DFT results

- orthorhombic SnNiSb(100) slab [#31], 10.3 Å slab: mBEEF DOS near EF (about ±0.2 eV) 0.540 states/eV per atom